Computed values

(010)-oriented HgCd4Te5 surface (Cm, monoclinic), 4.6 Å film; WC; electron affinity 3.29 eV